Crystal  Space group  Theory  Remark  Mixing energy relative to ZnMn$_{2}$S$_{4}$ and CdMn$_{2}$S$_{4}$ in the Fd-3m structure [meV per atom]
ordered Zn$_{0.5}$Cd$_{0.5}$Mn$_{2}$S$_{4}$  F-43m, cubic  PBE  doubtful: the cell and its end members may not have kept one structure  19.62